Computed values

Formula  Symmetry  System  Functional  Result  expt.
Ir$_{2}$Be$_{2}$Zn  No. 139  -  a learned potential, on a structure that the potential relaxed and DFT didn't  mean atomic volume of the structure optimised with a machine-learned potential and not with DFT 11.72 Å3/atom; MLIP formation energy (MLIP-relaxed structure, no DFT relaxation) -0.223 eV per atom; MLP-predicted formation energy with respect to competing phases for a structure relaxed by the MLP only, without DFT 282 meV/atom  -
SrPd$_{2}$As$_{2}$  No. 139  -  DFT-PBEsol  shear modulus 38 GPa; Young's modulus 99 GPa  -
LiAgHgSnS$_{4}$  No. 82  (112) face  DFT-r2SCAN  surface energy 0.5 J m⁻²  -
Sc$_{2}$MgZrAs$_{4}$  No. 139  (100) face  DFT-r2SCAN  surface energy 0.7 J m⁻²  -
TiSnO$_{4}$  No. 13  -  r2SCAN+rVV10  volume per atom 11 Å3/atom  -
BiScO4  P2/c  Mg on Sc's site  derived from HSE06, and from the study of a defect (r2SCAN, against HSE06's band edges)  ΔE between dopant acceptor level E$_{A}$ and nearest band edge 1.06 eV  -
PdAuRe$_{2}$N$_{4}$  No. 187  -  DFT-r2SCAN  enthalpy of formation -0.1 eV per atom  -
NaLi$_{5}$MgTe$_{4}$  No. 63  -  r2SCAN+rVV10  ρ 3.38 g/cc; formation energy ΔE$_{cp}$ relative to the most competing phases 43 meV/atom; cohesion energy 3.02 eV per atom  -
V$_{5}$O$_{6}$  No. 12  -  DFT-HSE06  computed minimum vertical gap between the valence and conduction bands 1.37 eV; ρ 5.27 g/cc; formation energy ΔE$_{cp}$ relative to the most competing phases 6 meV/atom  -
Y4GaO6(AsO4)  Cc  -  DFT-HSE06  computed VBM–CBM gap 5.4 eV  -
CuMg$_{2}$AlS$_{4}$  No. 31  (110) face  DFT-r2SCAN  ionisation energy 5.4 eV  -
LiHf$_{2}$ZrS$_{6}$  No. 162  -  DFT-r2SCAN  volume per atom 21 Å3/atom  -
TiMo2P  I-42m  (101) surface  DFT-r2SCAN  surface energy 2.3 J m⁻²  -
Ru$_{2}$RhGe$_{3}$  No. 19  (111) face  DFT-r2SCAN  surface energy 1.6 J m⁻²  -
ZrTaN$_{2}$  No. 194  (10-12) face  DFT-r2SCAN  vacuum work function 3.5 eV  -
LaYO$_{2}$(CN$_{2}$)  No. 11  -  r2SCAN+rVV10  computed VBM–CBM gap 4.0 eV  -
TiSi$_{5}$N$_{8}$  No. 6  -  DFT-r2SCAN  volume per atom 11 Å3/atom  -
K22Ga6Te7  Fm-3m  -  DFT-r2SCAN  volume per atom 40 Å3/atom  -
stannite Cu$_{2}$ZnSiTe$_{4}$  -  -  HSEsol  computed VBM–CBM gap 1.1 eV  band gap 1.47 eV (stannite, 300 K, direct)
CdNiGe$_{2}$O$_{6}$  No. 15  -  DFT-r2SCAN  bulk modulus K 127 GPa  -
ordered Sn$_{0.5}$Ge$_{0.5}$Te  No. 14  -  DFT-r2SCAN  ρ 5.83 g/cc; formation energy ΔE$_{cp}$ relative to the most competing phases 40 meV/atom; cohesion energy 3.05 eV per atom  -
InAl6Sb7  P63  -  r2SCAN+rVV10  shear modulus 30 GPa; Young's modulus 76 GPa  -
KMnW$_{2}$O$_{8}$  No. 15  -  DFT-HSE06  computed VBM–CBM gap 3.4 eV  -
Rb2Bi6O3S6Cl2  P-1  -  DFT-HSE06  computed VBM–CBM gap 1.4 eV  -